First-principles data

the third transition state in the aqueous oxidation of the Si-Si bond of SiH2(OH)-SiH3 (a cluster model of silicon) by H2O2 with F⁻ (3 further explicit waters, etchant at 1 mol/L, its parts already together, multistep oxidation; at this point: Si-O forms, Si-Si breaks, O-O breaks and H transfer) was studied in ωB97M-V/SMD//B3LYP-D4, where its Si-Si Wiberg bond order (bond to the leaving group) equals 0.70, its intrinsic atomic orbital partial charge on the central silicon atom equals 1.02 e and its q_IAO(leaving Si) equals 0.28 e. the first transition state in the aqueous cleavage of the Si-Si bond of Si(OH)3-Si(SiH3)(GeH3)2 (a cluster model of SiGe) by HF2⁻ (3 further explicit waters, etchant at 1 mol/L, associative path; at this point: Si-F forms) was studied in ωB97M-V/SMD//B3LYP-D4, where its Si-Si Wiberg bond order (bond to the leaving group) equals 0.85, its intrinsic atomic orbital partial charge on the central silicon atom equals 1.58 e, its q_IAO(leaving Si) equals -0.17 e and its Wiberg bond index (WBI) for the incipient Si–F bond equals 0.17.